{"formula": "O interstitial near the amorphous Al2O3/amorphous SiO2 interface", "case": "0.3 Å into the amorphous SiO2 from interface 2, bonded to 1 Al + 1 O + 1 Si at charge 0, bonded to 3 Al at charge -2", "xc": "r2SCAN", "remark": "one site in one model; shallow levels aren't counted; its depth differs with its charge", "preferred charge state for a Fermi level at the valence band top of amorphous Al2O3 [e]": 0.00, "thermodynamically stable charge state for EF at the a-Al2O3 CBM [e]": -2}